Calculated properties

## BaSrAl4O8 in P1, #1
AM05 results
mean electron mass: 0.41 electron masses

## GeZr2S3Se3 in P3m1, #156, (10-10) in-plane biaxial strain of +1.5%, no out-of-plane cell relaxation
rVV10 results
energy relative to the unstrained cell: 2.655 meV/atom
mean in-plane stress, positive in tension: 1.161 GPa

## Ti3Sn in Pm-3m, #221, -0.5% uniaxial strain parallel to [111]
HSEsol results
remark: doubtful
mean Fermi velocity: 2.203 10⁵ m/s

## KNa2PO4 in I-42m
HSE06 results
computed smallest direct gap: 6.269 eV
hole mass (harmonic mean over directions): 4.510 m_e

## TaGe in Cmmm
rev-vdW-DF2 results
density of states within about 0.4 eV of the Fermi level: 0.666 states/eV per atom

## MgZnPb2As4 in I-4, +2.4% uniaxial strain along [100], other dimensions held
r²SCAN results
lowest optical phonon at the zone centre (negative if imaginary): 50.53 cm⁻¹

## CaYSbS in R3m, #160
PET-OMat-S (machine-learned potential) results
volume: 27.1 Å³ per atom

## baddeleyite TiO2, +3% [100]/[010] shear strain
HSE06 results
computed band gap: 3.85 eV
observed: unstrained TiO2 (phase not stated): band gap 3.3 eV

## Ag2GaAlSe4 in I-4
PBEsol results
volume: 24.2 Å³ per atom

## MgZnO2 in Pmmn, at 12 GPa
vdW-DF-C09 results
computed band gap: 2.79 eV
observed: Mg0.5Zn0.5O (alloy): band gap 4.5 eV (film, metastable solid solution)

## LaYTl2Te2S2 in P2/m
HSE06 results
remark: doubtful: it includes the strain energy of another functional's geometry
energy of mixing from LaYTl2S4 and LaYTl2Te4 in the P2/m structure: 76.19 meV/atom

## C3BrN in P21/m, #11
r2SCAN+rVV10+SOC results
remark: doubtful: it relaxed to a cell whose proportions differ from the given one's by over 8%
volume: 18.2 Å³ per atom